DFT results

Crystal & Space group & Case & Functional & Remark & Result \\
\hline
Pd2Cu2InSn & I4mm & - & r2SCAN & - & near-Fermi-level density of states (DOS, window half-width ≈ 0.2 eV) 0.430 states/eV per atom \\
Mn$_{2}$Co$_{4}$Au$_{2}$N & I4/mmm & - & optB88-vdW & doubtful: it includes the strain energy of another functional's geometry & formation enthalpy -0.03 eV per atom \\
ordered In$_{0.5}$Al$_{0.5}$P$_{0.5}$Sb$_{0.5}$ & P3m1 & (11$\bar{2}$0) surface plane, d$_{slab}$ = 4.2 Å & mBEEF & - & E$_{vac}$ − E$_{CBM}$ 3.80 eV \\
Ru2AgCuNi2 & Pm & - & PET-OMat-S (machine-learned potential) & - & excess enthalpy over a mechanical mixture of Amm2 Ru$_{2}$AgCu$_{3}$ and Amm2 Ru$_{2}$AgNi$_{3}$ 16.57 meV per atom \\
ordered Nb$_{2}$Se$_{1.5}$S$_{1.5}$ & Pm & - & HSE06 & - & near-Fermi-level density of states (DOS, window half-width ≈ 0.4 eV) 0.325 states/eV per atom \\
ZrInAl$_{2}$ & I$\bar{4}$m2 & - & PET-MAD-S 1.6 (machine-learned potential) & - & stiffness matrix element C44 77.46 GPa; Voigt-Reuss-Hill Poisson ratio ν$_{VRH}$ 0.188; aggregate compressional wave velocity V$_{P}$ 5.760 km/s; isotropic aggregate V$_{S}$ 3.571 km/s; Debye temperature Θ$_{D}$ from the average sound velocity 440.6 K \\
Ta$_{2}$NbGe$_{2}$ & P4/mbm & (100) surface plane, d$_{slab}$ = 6.8 Å & vdW-DF2 & - & E$_{vac}$ − E$_{F}$ 4.75 eV \\
Hf$_{2}$RhAl$_{3}$ & R$\bar{3}$m & - & HISS & - & near-Fermi-level density of states (DOS, window half-width ≈ 0.4 eV) 0.476 states/eV per atom \\
Fe4Pd3Pt2 & Imm2 & - & EAM (force field) & - & modulus of rigidity (Hill average) 60.81 GPa; VRH Young's modulus 165.1 GPa; maximum zone-centre vibrational frequency of the computational cell 263.3 1/cm; excess enthalpy over a mechanical mixture of I4/mmm Fe$_{4}$Pd$_{5}$ and I4/mmm Fe$_{4}$Pt$_{5}$ 30.54 meV per atom; Voigt-Reuss-Hill Poisson ratio ν$_{VRH}$ 0.357; aggregate compressional wave velocity V$_{P}$ 4.577 km/s \\
Ta$_{4}$CN & C2/m & (010) surface plane, d$_{slab}$ = 9.3 Å & MACE-MPA-0 (machine-learned potential) & - & surface energy 2.73 J/m^2 \\
SbSeO & - & sulfur atom occupying an antimony lattice site in a sheet, sublattice concentration 1/10 & HSE06 & doubtful: the cell isn't fully relaxed & valence band maximum below the vacuum level 5.89 eV \\
Y2SnC & P63/mmc & (11-20) surface, 9.0 Å film & r2SCAN & - & surface energy 1.27 J/m^2 \\
Sn5SSe4 & C2/m & (100) surface, 12.1 Å film & r2SCAN & - & E$_{vac}$ − E$_{CBM}$ 3.99 eV \\
Ca$_{2}$LaYGa$_{4}$SiGe$_{3}$ & Cm & - & HSE06 & - & near-Fermi-level density of states (DOS, window half-width ≈ 0.4 eV) 0.297 states/eV per atom; excess enthalpy over a mechanical mixture of C2/m Ca$_{2}$LaYGa$_{4}$Si$_{4}$ and C2/m Ca$_{2}$LaYGa$_{4}$Ge$_{4}$ 2.372 meV per atom \\
Ta$_{2}$NbMo$_{5}$ & I4/mmm & (100) surface plane, d$_{slab}$ = 6.7 Å & r2SCAN & - & E$_{vac}$ − E$_{F}$ 4.70 eV \\
ScTiAg$_{4}$ & P4/mmm & - & HSE06 & - & magnetic moment 0.16 Bohr magnetons per atom \\